First-principles data

## Y8ZnAl2 (space group P-1), La substituting for Y (next to 2 Al, 10 Y and 1 Zn), 1 in 24
HSE12 results
D(E) averaged from about 0.4 eV below to about 0.4 eV above E$_F$: 0.675 states/eV per atom